Computed values

Compound & Symmetry & Case & Method & Remark & Specific surface energy [J/m^2] \\
\hline
thortveitite-type Sc2Si2O7(110) surface & - & 5.1 Å film & PET-OMat-S+D3(BJ) (machine-learned potential) & - & 1.17 \\
AlN & F-43m & (110) surface, 7.7 Å film & PBE & doubtful: it includes the strain energy of another functional's geometry & 2.26 \\
Heusler Co2MnSi(110) surface & - & 7.9 Å film & PBEsol & - & 2.50 \\
CdHgZn2S4(010) surface & Cm & 5.9 Å film & r2SCAN & doubtful: it includes the strain energy of another functional's geometry & 0.36 \\
InPb4Te5(110) surface & I4/mmm & 6.4 Å film & PET-OMat-S (machine-learned potential) & - & 0.09 \\
Ti2GaAl(110) surface & Pmmm & 9.3 Å film & LDA & doubtful: it includes the strain energy of another functional's geometry & 1.92 \\
NaMoO2(11-20) surface & R-3m & 7.1 Å film & r2SCAN & doubtful: it includes the strain energy of another functional's geometry & 1.25 \\
Al4P2AsSb(010) surface & Cm & 6.1 Å film & PBE & - & 0.71 \\